First-principles data

A germanium-for-phosphorus substitution (GeP) in cubic indium(III) phosphide (space group F-43m) (charge 0, spin 1/2, about C1 symmetry, nucleus: Ge with 4 In at 2.57 to 2.70 Å, part of the defect and with the most spin) was studied in r2SCAN on HSE06 geometries (remark: sensitive to the k-mesh), where its atomic spin population (Voronoi partitioning) equals 0.270 electrons.

A palladium-for-silicon substitution (PdSi) in 4H-carborundum (4H polytype, charge -2, spin 1, on the hexagonal site of Si, about C3v symmetry, nucleus: Si with 4 C at 1.83 to 1.90 Å, 3.07 Å from the atom with the most spin, mean of 6 alike) was studied in DFT-HSE06 (remark: the ground state is unsure), where its atomic spin population (Voronoi partitioning) equals 0.024 electrons, its spin-up minus spin-down p occupation in the atom's PAW sphere equals -0.002 electrons and its N$_{d}$↑ − N$_{d}$↓ in the atom's PAW sphere equals 0.010 electrons.

Within DD-PBE0 on HSE06 geometries, a defect pair of an oxygen-for-arsenic substitution and a silicon-for-arsenic substitution (OAs–SiAs) in zinc-blende gallium(III) arsenide (space group F-43m) (charge -1, spin 1/2, about C1 symmetry, nucleus: Ga with 4 As at 2.44 to 2.46 Å, 4.03 Å from the atom with the most spin) (remark: this charge is never the stable one) is found to have an atomic spin population (Voronoi partitioning) of 0.025 electrons.

An arsenic-for-gallium substitution (AsGa) in cubic gallium(III) phosphide (charge -1, spin 1/2, about C3v symmetry, nucleus: P with 4 Ga at 2.36 Å, 5.91 Å from the atom with the most spin, mean of 6 alike) was studied in DD-PBE0 on HSE06 geometries (remark: a mean over unlike nuclei or directions), where its atomic spin population (Voronoi partitioning) equals 0.006 electrons.

A defect pair of silicon on the nitrogen site and a titanium-for-silicon substitution (SiN–TiSi) in beta-trisilicon tetranitride (space group P6$_{3}$/m) (charge 0, spin 1/2, on the N site with 3 Si at a mean 1.73 Å, about Cs symmetry, nucleus: Si with 4 N at 1.72 to 1.73 Å, 3.53 Å from the atom with the most spin, mean of 2 alike) was studied in DFT-HSE06, where its atomic spin population (Voronoi partitioning) equals 0.004 electrons, its s-orbital spin population in the atom's PAW sphere equals 0.001 electrons and its spin-up minus spin-down p occupation in the atom's PAW sphere equals 0.001 electrons.

A defect pair of a carbon-for-oxygen substitution and a carbon-for-oxygen substitution (CO–CO) in HfZrO$_{4}$ (hafnium zirconate) (space group Pc) (polar orthorhombic phase, Hf and Zr in alternate (001) planes, charge +1, spin 1/2, on the O site with 2 Hf and 2 Zr at a mean 2.19 Å and the O site with 2 Hf and 2 Zr at a mean 2.19 Å, about C1 symmetry, nucleus: Hf with 7 O at 2.05 to 2.26 Å, 4.72 Å from the atom with the most spin) was studied in PBEsol on HSE06 geometries (remark: this charge is never the stable one), where its atomic spin population (Voronoi partitioning) equals 0.005 electrons.

Within r2SCAN on HSE06 geometries, a defect pair of a carbon-for-oxygen substitution and a tantalum-for-hafnium substitution (CO–TaHf) in ferroelectric orthorhombic hafnium dioxide (charge 0, spin 1/2, on the O site with 3 Hf at a mean 2.10 Å, about C1 symmetry, nucleus: Ta with 1 C at 1.96 Å and 6 O at 2.04 to 2.25 Å, part of the defect, 1.96 Å from the atom with the most spin) (remark: this charge is never the stable one; the electron may be partly the host's own) is found to have an atomic spin population (Voronoi partitioning) of 0.071 electrons.

Within PBEsol on HSE06 geometries, a defect pair of a manganese-for-gallium substitution and a gallium vacancy defect (MnGa–VGa) in wurtzite gallium(III) nitride (charge +2, spin 5/2, about Cs symmetry, nucleus: Mn with 4 N at 1.68 to 1.87 Å, part of the defect and with the most spin) (remark: a state with opposed spins is lower; the ground state is unsure; not a gapped ground state in this method) is found to have an atomic spin population (Voronoi partitioning) of 1.767 electrons.

An osmium-for-indium substitution (OsIn) in bixbyite indium sesquioxide (charge +3, spin 1, on the In site with 6 O at a mean 2.19 Å, about C2 symmetry, nucleus: Os with 6 O at 1.85 to 2.08 Å, part of the defect and with the most spin) was studied in r2SCAN on HSE06 geometries, where its atomic spin population (Voronoi partitioning) equals 1.230 electrons.

A defect pair of a carbon-for-aluminum substitution and a calcium-for-aluminum substitution (CAl–CaAl) in alpha-aluminium oxide (charge -3, spin 1/2, about C1 symmetry, nucleus: C with 2 O at 1.41 to 1.46 Å, 1 Al at 2.04 Å and 1 Ca at 2.75 Å, part of the defect and with the most spin) was studied in r2SCAN on HSE06 geometries, where its atomic spin population (Voronoi partitioning) equals 0.736 electrons.

Within r2SCAN on HSE06 geometries, a defect pair of a boron-for-silicon substitution and the sodium interstitial ($\mathrm{B_{Si}}$–$\mathrm{Na_{i}}$) in alpha-quartz silicon dioxide (space group P3$_{2}$21) (charge -1, spin 1/2, about C1 symmetry, nucleus: Si with 4 O at 1.66 to 1.75 Å, with the most spin) (remark: this charge is never the stable one) is found to have an atomic spin population (Voronoi partitioning) of 0.496 electrons.

Within PBEsol on HSE06 geometries, a defect pair of a titanium-for-zirconium substitution and an yttrium-for-zirconium substitution (TiZr–YZr) in monoclinic zirconium oxide (space group P2$_{1}$/c) (charge 0, spin 1/2, about C1 symmetry, nucleus: Y with 7 O at 2.16 to 2.47 Å, part of the defect, 4.61 Å from the atom with the most spin) (remark: a lower, rearranged state exists) is found to have an atomic spin population (Voronoi partitioning) of 0.005 electrons.

A gold-for-tin substitution (AuSn) in rutile stannic oxide (space group P4$_{2}$/mnm) (charge 0, spin 1/2, about C2h symmetry, nucleus: Sn with 6 O at 2.02 to 2.07 Å, 3.75 Å from the atom with the most spin, mean of 2 alike) was studied in DD-PBE0 on HSE06 geometries, where its atomic spin population (Voronoi partitioning) equals 0.002 electrons.

Within r2SCAN on HSE06 geometries, the manganese interstitial ($\mathrm{Mn_{i}}$) in zinc-blende GeSi (an ordered alloy, charge +1, spin 2, about C3v symmetry, nucleus: Si with 1 Mn at 2.40 Å and 4 Ge at 2.40 to 2.47 Å, 2.4 Å from the atom with the most spin) is found to have an atomic spin population (Voronoi partitioning) of 0.027 electrons.

Within DFT-HSE06, a defect pair of a substitutional bismuth impurity and a substitutional sulfur impurity (BiGe–SGe) in diamond-cubic germanium (space group Fd-3m) (at the measured lattice, charge 0, spin 1/2, about Cs symmetry, nucleus: Ge with 4 Ge at 2.45 Å, 6.15 Å from the atom with the most spin, mean of 2 alike) (remark: this charge is never the stable one; sensitive to the k-mesh) is found to have an atomic spin population (Voronoi partitioning) of 0.026 electrons, a s-orbital spin population in the atom's PAW sphere of 0.004 electrons, a spin-up minus spin-down p occupation in the atom's PAW sphere of 0.011 electrons and a N$_{d}$↑ − N$_{d}$↓ in the atom's PAW sphere of 0.001 electrons.

Bi on Ti's site in anatase TiO2 (space group I41/amd) (charge 0, spin 1/2, about D2d symmetry, nucleus: Bi with 6 O at 2.11 to 2.18 Å, part of the defect and with the most spin) was studied in r2SCAN on HSE06 geometries (remark: this charge is never the stable one), where its atomic spin population (Voronoi partitioning) equals 0.203 electrons.

A defect pair of a substitutional platinum impurity and a substitutional sulfur impurity (PtSi–SSi) in diamond cubic elemental silicon (charge 0, spin 1, about C3v symmetry, nucleus: Si with 4 Si at 2.36 Å, 5.94 Å from the atom with the most spin, mean of 6 alike) was studied in PBEsol on HSE06 geometries (remark: the ground state is unsure; a mean over unlike nuclei or directions; not a gapped ground state in this method; sensitive to the k-mesh), where its atomic spin population (Voronoi partitioning) equals 0.022 electrons.

Within r2SCAN on HSE06 geometries, F on O's site next to N on O's site in Si2N2O (space group Cmc21) (charge +1, spin 1/2, about Cs symmetry, nucleus: F with 2 Si at 1.78 to 1.79 Å, part of the defect, 3.04 Å from the atom with the most spin) is found to have an atomic spin population (Voronoi partitioning) of -0.001 electrons.

An antimony-for-lanthanum substitution (SbLa) in A-type lanthanum(III) oxide (charge +1, spin 1/2, about C3v symmetry, nucleus: La with 7 O at 2.34 to 2.66 Å, 3.65 Å from the atom with the most spin, mean of 3 alike) was studied in PBEsol on HSE06 geometries (remark: this charge is never the stable one), where its atomic spin population (Voronoi partitioning) equals 0.003 electrons.

A defect pair of a fluorine-for-oxygen substitution and a titanium-for-gallium substitution (FO–TiGa) in β-gallia (space group C2/m) (charge +1, spin 1/2, on the O site with 3 Ga at a mean 1.91 Å and the Ga site with 6 O at a mean 2.00 Å, about C1 symmetry, nucleus: Ga with 4 O at 1.83 to 1.86 Å, 3.34 Å from the atom with the most spin) was studied in r2SCAN on HSE06 geometries, where its atomic spin population (Voronoi partitioning) equals 0.003 electrons.

Os on Al's site in wurtzite AlN (space group P63mc) (charge 0, spin 1/2, about Cs symmetry, nucleus: Os with 4 N at 2.00 to 2.14 Å, part of the defect and with the most spin) was studied in PBEsol on HSE06 geometries, where its atomic spin population (Voronoi partitioning) equals 0.573 electrons.